crystal	system	theory	H-C bond distance (bond that forms during the reaction) [Å]	Mayer bond order of the new H–C bond made by the reaction
product complex of the gas-phase protolysis InCp + HBr → InBr + CpH	calculated as a singlet	ωB97X-D3(BJ)	1.11	0.92